First-principles data

The reaction Ru(tmm)(CO)3 → Ru(tmm)(CO)2* + CO (Ru(tmm)(CO)3 = tricarbonyl(trimethylenemethane)ruthenium) at a full inhibitor layer of butyl(dimethylamino)dimethylsilane (bound by SiMe2(nBu)(NMe2) + H* → SiC6H15* + C2H7N; 2.1 per nm²), less one molecule per cell, on a-SiO₂ (4.1 OH/nm²) (surface cell area 1.45 nm², p = 10 Pa) was studied in transition-state theory on r2SCAN+rVV10 (remark: not checked against measurements; one patch of a glass that a learned potential made; the slab has a lower form; with estimated vibrations), where its log10 of the prefactor of the reaction from the adsorbed state in s⁻¹ at 250 °C equals 11.9 and its lg(k/s⁻¹) for the reaction starting from the adsorbed state, 250 °C equals -5.2. The reaction MeSO3H → CH3O3S* + H* (by C-H scission; MeSO3H = methanesulfonic acid) on clean tungsten (110) surface (surface cell area 1.13 nm², p = 10 Pa) was studied in transition-state theory on r2SCAN+rVV10 (remark: this method missed its lab check on sticking probabilities; a lower path may exist; a lower, reacted state exists; with estimated vibrations), where its log10 of the prefactor of the reaction from the adsorbed state in s⁻¹ at 250 °C equals 12.2 and its lg(k/s⁻¹) for the reaction starting from the adsorbed state, 250 °C equals 7.0. The reaction Hf(NMe2)4 → Hf(NMe2)3* + NMe2* (Hf(NMe2)4 = tetrakis(dimethylamido)hafnium) on clean ruthenium (0001) surface (surface cell area 1.01 nm², p = 10 Pa) was studied in transition-state theory on r2SCAN+rVV10 (remark: this method missed its lab check on sticking probabilities; crowded by its periodic images; with estimated vibrations), where its log10 of the prefactor of the reaction from the adsorbed state in s⁻¹ at 250 °C equals 13.1 and its lg(k/s⁻¹) for the reaction starting from the adsorbed state, 250 °C equals 5.9.